With HSE06, we obtain for V_O near the a-Al2O3/a-InGa3Zn2O8 interface (distance to interface 2 = 1.9 Å, in a-Al2O3, Al coordination number 2) (remark: one site in one model; one charge is only metastable; not converged with the cell's size; this method missed its lab check) a transition level above valence band of amorphous InGa3Zn2O8 (+1/0) of 3.17 eV, a transition level below conduction band of amorphous InGa3Zn2O8 (+1/0) of -0.31 eV, a transition level above valence band of amorphous Al2O3 (+1/0) of 2.83 eV and a transition level below conduction band of amorphous Al2O3 (+1/0) of 2.61 eV.